{"compound": "calcium zirconium lead oxide CaZrPb2O6", "space_group": "F-43m, No. 216", "method": "GGA-PBEsol", "refractive index at a wavelength of 193 nm": 2.116, "k at 193 nm": 1.668, "isotropically averaged refractive index n(λ → ∞)": 2.431, "n_e − n_o": 0.000}
{"compound": "elemental silicon-V", "system": "input structure: Cmcm, No. 63", "method": "r2SCAN meta-GGA", "refractive index at a wavelength of 193 nm": 0.540, "k at 193 nm": 2.860, "experiment": "Si (Fd-3m): refractive index 3.5 (at 1300 nm)"}
{"compound": "Cl1 F6 Na1", "space_group": "R-3, No. 148", "method": "HSE06 hybrid DFT", "remark": "doubtful: two programs disagree under PBEsol", "refractive index at a wavelength of 193 nm": 1.411, "k at 193 nm": 0.000}
{"compound": "thallium aluminum tungsten oxide TlAlW2O8", "space_group": "P-3m1, No. 164", "method": "GGA-PBEsol", "refractive index at a wavelength of 193 nm": 2.328, "isotropically averaged refractive index n(λ → ∞)": 1.818, "n_e − n_o": -0.044}
{"compound": "gallium aluminum phosphide Ga4AlP5", "space_group": "I-4m2, No. 119", "system": "pressurized to 1.5 GPa", "method": "TASK", "remark": "doubtful", "refractive index at a wavelength of 193 nm": 2.222}
{"compound": "zirconium ruthenium silicide ZrRuSi", "space_group": "P-62m, No. 189", "system": "+4.5% axial strain in the [11-20] direction", "method": "r2SCAN meta-GGA", "refractive index at a wavelength of 193 nm": 1.927, "k at 193 nm": 1.883}
{"compound": "Cs2PtF5", "space_group": "P4/mmm", "method": "GGA-PBEsol", "refractive index at a wavelength of 193 nm": 2.520, "k at 193 nm": 0.460}
{"compound": "intermetallic BaAu5Zn", "space_group": "I-4m2, No. 119", "method": "GGA-PBEsol", "remark": "doubtful: two programs disagree under PBEsol", "refractive index at a wavelength of 193 nm": 1.171}
{"compound": "tantalum cobalt silicide TaCoSi", "space_group": "P-42m, No. 111", "method": "GGA-PBEsol", "remark": "doubtful", "refractive index at a wavelength of 193 nm": 1.445}
{"compound": "gold germanide Au3Ge", "space_group": "Pmmn, No. 59", "method": "r2SCAN meta-GGA", "remark": "doubtful: two programs disagree under PBEsol", "refractive index at a wavelength of 193 nm": 1.306}
{"compound": "F5 H1 Hf1 K2", "space_group": "Amm2, No. 38", "system": "pressurized to 16 GPa", "method": "GGA-PBEsol", "remark": "doubtful: two programs disagree under PBEsol", "refractive index at a wavelength of 193 nm": 1.864}
{"compound": "intermetallic Ta5AgIn4", "space_group": "P4/mmm, No. 123", "system": "pressurized to 8 GPa", "method": "GGA-PBEsol", "refractive index at a wavelength of 193 nm": 1.913, "k at 193 nm": 2.518}
{"compound": "gallium aluminum fluoride Ga2AlF6", "space_group": "C2/m, No. 12", "method": "GGA-PBEsol", "refractive index at a wavelength of 193 nm": 1.684, "k at 193 nm": 1.251}
{"compound": "intermetallic RhAl3", "space_group": "P63/mmc, No. 194", "method": "r2SCAN meta-GGA", "remark": "doubtful: two programs disagree under PBEsol", "refractive index at a wavelength of 193 nm": 1.938}
{"compound": "AuPdNiGa", "space_group": "Pmmm", "method": "r2SCAN meta-GGA", "remark": "doubtful: two programs disagree under PBEsol", "refractive index at a wavelength of 193 nm": 1.500}
{"compound": "Cl1 Cs1 F6", "space_group": "R-3m, No. 166", "method": "r2SCAN meta-GGA", "remark": "doubtful: two programs disagree under PBEsol", "refractive index at a wavelength of 193 nm": 2.041, "k at 193 nm": 0.006}